First-principles data

HfMoSe4 (P-4m2) / PBE (remark: doubtful) / DOS within ~0.2 eV of E_F: 0.242 states/eV per atom / spin polarisation near the Fermi level: 54.30 %